crystal; symmetry; system; method; remark; result
Sc2ZnO4; R3m; neutral Sc vacancy (6-fold site), 28-atom cell; r2SCAN; -; "total magnetization of the cell 3 μB; largest atomic spin magnetic moment 0.767 μB"
tetragonal Mg₂HfGa₅; I4/mmm; -; PBEsol; without LO-TO splitting; top zone-centre optical mode 325 cm^-1
CoNiCu₃; -; thin (112̄0)-oriented layer, roughly 7 Å in thickness, outermost Co sites occupied by Pt; HSE06; -; "N(E) within ~0.2 eV of EF 0.269 states/eV per atom; spin polarization around the Fermi energy -4.64 %; largest atomic spin magnetic moment 2.208 μB"
trigonal Pd₂CuIn; P3m1; -; PET-MAD-S 1.6 (machine-learned potential); -; formation enthalpy -0.04 eV/atom